When the (201) surface of Fe2AlSi3 (P4/nmm) is calculated with r2SCAN, the r2SCAN energy change on adsorption of H2 without dissociation is -0.69 eV.